r2SCAN meta-GGA run on MgBeSi2P4 (space group I-4) finished: ρ_calc = 2.36 g/cm³, formation energy with respect to competing phases = 52 meV atom⁻¹, cohesive energy per atom = 3.99 eV atom⁻¹
r2SCAN meta-GGA run on GaZnPS (space group R3m, No. 160) finished: ρ_calc = 4.12 g/cm³, formation energy with respect to competing phases = 25 meV atom⁻¹, cohesive energy per atom = 3.39 eV atom⁻¹
r²SCAN+rVV10 run on ottemannite Sn2S3 (space group Pnma) finished: ρ_calc = 4.66 g/cm³, formation energy with respect to competing phases = -2 meV atom⁻¹, cohesive energy per atom = 3.73 eV atom⁻¹ [expt.: density 4.806 g/cm³ (ottemannite, calculated from X-ray cell)]
r2SCAN meta-GGA run on TiSnO4 (space group Cmm2) finished: ρ_calc = 5.65 g/cm³, formation energy with respect to competing phases = 24 meV atom⁻¹, cohesive energy per atom = 5.79 eV atom⁻¹
r²SCAN+rVV10 run on SrO3 (space group Aea2, No. 41) finished: ρ_calc = 4.03 g/cm³, formation energy with respect to competing phases = 70 meV atom⁻¹, cohesive energy per atom = 4.19 eV atom⁻¹
r²SCAN+U run on CuK4TeO6 (space group P-1, No. 2) finished: ρ_calc = 4.08 g/cm³, formation energy with respect to competing phases = 15 meV atom⁻¹
r²SCAN+rVV10 run on Mg2Al2S5 (space group P-3m1) finished: ρ_calc = 2.44 g/cm³, formation energy with respect to competing phases = 29 meV atom⁻¹, cohesive energy per atom = 4.39 eV atom⁻¹
r²SCAN+rVV10 run on GaHg2AgS4 (space group Pmn21, No. 31) finished: ρ_calc = 6.28 g/cm³, formation energy with respect to competing phases = 23 meV atom⁻¹, cohesive energy per atom = 2.91 eV atom⁻¹
r²SCAN+U run on Mn2BaO4 (space group P21/c, No. 14) finished: ρ_calc = 5.18 g/cm³, formation energy with respect to competing phases = 8 meV atom⁻¹
r2SCAN meta-GGA run on Al2SiSe (space group I-42d, No. 122) finished: ρ_calc = 2.85 g/cm³, formation energy with respect to competing phases = 71 meV atom⁻¹, cohesive energy per atom = 3.96 eV atom⁻¹
r2SCAN meta-GGA run on L12-ordered Au3Ag finished: ρ_calc = 16.64 g/cm³, formation energy with respect to competing phases = -6 meV atom⁻¹, cohesive energy per atom = 3.34 eV atom⁻¹, N(E_F) = 0.27 per eV per atom
r2SCAN meta-GGA run on cadmium sulfide (space group P63mc, No. 186) finished: ρ_calc = 4.72 g/cm³, formation energy with respect to competing phases = -414 meV atom⁻¹, cohesive energy per atom = 2.82 eV atom⁻¹ [expt.: CdS (hexagonal, P63mc): density 4.82 g/cm³ (298 K); CdS (phase not stated): cohesive energy 128 kcal/mol (atomization energy per formula unit)]
r²SCAN+rVV10 run on SnAl2Te (space group I-42d, No. 122) finished: ρ_calc = 4.15 g/cm³, formation energy with respect to competing phases = 82 meV atom⁻¹, cohesive energy per atom = 3.50 eV atom⁻¹
r2SCAN meta-GGA run on MoWC2 (space group Pmm2, No. 25) finished: ρ_calc = 12.15 g/cm³, formation energy with respect to competing phases = 1 meV atom⁻¹, cohesive energy per atom = 7.37 eV atom⁻¹, N(E_F) = 0.17 per eV per atom
r²SCAN+rVV10 run on LaCO (space group C2/m, No. 12) finished: ρ_calc = 5.41 g/cm³, formation energy with respect to competing phases = 50 meV atom⁻¹, cohesive energy per atom = 7.07 eV atom⁻¹
r2SCAN meta-GGA run on chalcopyrite cadmium germanium phosphide (space group I-42d, No. 122) finished: ρ_calc = 4.57 g/cm³, formation energy with respect to competing phases = -18 meV atom⁻¹, cohesive energy per atom = 3.10 eV atom⁻¹ [expt.: density 4.48 g/cm³ (chalcopyrite)]